First-principles data

Zn2AsN3 (space group Cmc2_1) | PBEsol-1/2 | excess of the least direct gap over the band gap in PBEsol-1/2 0.22 eV